Compound; Space group; Case; experiment; Functional; Remark; Result
4H-SiC; P63mc; B on Si's site next to a vacancy of Si, on the hexagonal site of Si and the hexagonal site of Si, net spin 2 μB at charge -1 and 3 μB at charge -2, in a metastable form at charge -1; -; HISS; "may be a broken-symmetry spin state; the spin is unsure; the pair isn't bound at some charges; this method missed its lab check"; "transition level above valence band (-1/-2) 2.20 eV; transition level below conduction band (-1/-2) 1.48 eV"
Ge; -; silver at a substitutional site (Ag_Ge); Ge (Fd-3m): defect level above the valence band = 0.13 eV (for Ag, acceptor, first level), defect level below the conduction band = 0.28 eV (for Ag, acceptor); HSE06; "an unsure finite-size correction; spin-orbit coupling matters here, and is left out; less sure for a partly filled d or f shell; this method missed its lab check"; "transition level above valence band (0/-1) 0.33 eV; transition level below conduction band (0/-1) 0.43 eV"
single Cu impurity atom in glassy SiOₓ with x = 1.75; -; most stable site in each amorphous cell, cell-averaged; -; r²SCAN+rVV10 on r²SCAN geometries; "not checked against measurements; the glass is a bond-switching model"; "transition level above valence band (+1/0) 2.95 eV; transition level above valence band (0/-1) 2.99 eV"
ScAl7N8; Cm; interstitial Na, an ordered alloy; -; HSE06; "a lower state may be missing; the carriers may be the host's own; the host's gap may be too narrow; this method missed its lab check"; "transition level above valence band (+1/0) 5.00 eV; transition level below conduction band (+1/0) 0.37 eV"